We ran r2SCAN+rVV10 on trigonal Gd2SnI2 in P-3m1, no. 164 (remark: without LO-TO splitting) and found that its maximum zone-center phonon frequency (no LO-TO splitting) is 163 cm⁻¹.
We ran r2SCAN+rVV10 on orthorhombic CaAu2SnS4 in I222, no. 23 (remark: has imaginary modes; without LO-TO splitting) and found that its maximum zone-center phonon frequency (no LO-TO splitting) is 353 cm⁻¹.
We ran r2SCAN+rVV10 on Ga3AsSe3 in Cm (remark: without LO-TO splitting) and found that its maximum zone-center phonon frequency (no LO-TO splitting) is 296 cm⁻¹.
When rhombohedral Ag3Sc3ZrS8 in R-3m, no. 166 is calculated with r2SCAN (remark: without LO-TO splitting), the maximum zone-center phonon frequency (no LO-TO splitting) is 312 cm⁻¹.